Calculated properties

Q: What does r²SCAN+rVV10 give for amorphous Hf0.4Y0.23Al0.21Zr0.16O1.6N0.12 (remark: a learned potential made the glass)?
A: The harmonic heat capacity at 100 K is 0.145 J/(g K), the harmonic heat capacity at 150 K is 0.222 J/(g K), the harmonic heat capacity at 200 K is 0.284 J/(g K), the harmonic heat capacity at 250 K is 0.330 J/(g K), the harmonic heat capacity at 300 K is 0.364 J/(g K) and the harmonic heat capacity at 400 K is 0.408 J/(g K).

Q: What does r²SCAN+rVV10 give for amorphous (HfO2)0.626(La2O3)0.227(TiO2)0.147 (remark: a learned potential made the glass)?
A: The harmonic heat capacity at 100 K is 0.142 J/(g K), the harmonic heat capacity at 150 K is 0.205 J/(g K), the harmonic heat capacity at 200 K is 0.253 J/(g K), the harmonic heat capacity at 250 K is 0.287 J/(g K), the harmonic heat capacity at 300 K is 0.312 J/(g K) and the harmonic heat capacity at 400 K is 0.342 J/(g K).

Q: What does r²SCAN+rVV10 give for amorphous Si58C19O7H16 (at.%, ρ = 2.481 g/cm³) (remark: a learned potential made the glass)?
A: The harmonic heat capacity at 500 K is 0.989 J/(g K) and the harmonic heat capacity at 600 K is 1.04 J/(g K).

Task: estimate the r²SCAN+rVV10 result for amorphous (SiO2)0.621(B2O3)0.221(Al2O3)0.159 (remark: a learned potential made the glass; the cells have voids).
Answer: harmonic heat capacity at 500 K 1.04 J/(g K) and harmonic heat capacity at 600 K 1.12 J/(g K)

Task: estimate the r²SCAN+rVV10 result for amorphous Nb78Ga15Si7 oxide (remark: a learned potential made the glass).
Answer: harmonic heat capacity at 500 K 0.591 J/(g K) and harmonic heat capacity at 600 K 0.614 J/(g K)

Task: estimate the r²SCAN+rVV10 result for amorphous (Bi2O3)0.073(Al2O3)0.045(TeO2)0.883 (remark: a learned potential made the glass).
Answer: harmonic heat capacity at 500 K 0.407 J/(g K) and harmonic heat capacity at 600 K 0.419 J/(g K)

Task: estimate the r²SCAN+rVV10 result for amorphous Si0.72Ca0.17Y0.11O0.91N0.58 (remark: a learned potential made the glass).
Answer: harmonic heat capacity at 100 K 0.222 J/(g K), harmonic heat capacity at 150 K 0.359 J/(g K), harmonic heat capacity at 200 K 0.475 J/(g K), harmonic heat capacity at 250 K 0.571 J/(g K), harmonic heat capacity at 300 K 0.650 J/(g K) and harmonic heat capacity at 400 K 0.767 J/(g K)

Task: estimate the r²SCAN+rVV10 result for amorphous ZnO–In2O3 (85.1 mol% ZnO, 14.9 mol% In2O3) (remark: a learned potential made the glass).
Answer: harmonic heat capacity at 500 K 0.507 J/(g K) and harmonic heat capacity at 600 K 0.520 J/(g K)

Q: What does r²SCAN+rVV10 give for amorphous (Ta2O5)0.471(SiO2)0.338(HfO2)0.191 (remark: a learned potential made the glass)?
A: The harmonic heat capacity at 100 K is 0.135 J/(g K), the harmonic heat capacity at 150 K is 0.199 J/(g K), the harmonic heat capacity at 200 K is 0.250 J/(g K), the harmonic heat capacity at 250 K is 0.289 J/(g K), the harmonic heat capacity at 300 K is 0.320 J/(g K) and the harmonic heat capacity at 400 K is 0.362 J/(g K).

Task: estimate the r²SCAN+rVV10 result for amorphous (TiO2)0.742(Al2O3)0.182(Ta2O5)0.075 (remark: a learned potential made the glass).
Answer: harmonic heat capacity at 500 K 0.713 J/(g K) and harmonic heat capacity at 600 K 0.744 J/(g K)

Q: What does r²SCAN+rVV10 give for amorphous SiO2–ZrO2 (80 mol% SiO2, 20 mol% ZrO2) (remark: a learned potential made the glass; the cells have voids)?
A: The harmonic heat capacity at 100 K is 0.244 J/(g K), the harmonic heat capacity at 150 K is 0.372 J/(g K), the harmonic heat capacity at 200 K is 0.479 J/(g K), the harmonic heat capacity at 250 K is 0.567 J/(g K), the harmonic heat capacity at 300 K is 0.640 J/(g K) and the harmonic heat capacity at 400 K is 0.749 J/(g K).

Task: estimate the r²SCAN+rVV10 result for amorphous (La2O3)0.5(Nb2O5)0.5 (remark: a learned potential made the glass).
Answer: harmonic heat capacity at 100 K 0.185 J/(g K), harmonic heat capacity at 150 K 0.264 J/(g K), harmonic heat capacity at 200 K 0.322 J/(g K), harmonic heat capacity at 250 K 0.364 J/(g K), harmonic heat capacity at 300 K 0.395 J/(g K) and harmonic heat capacity at 400 K 0.434 J/(g K)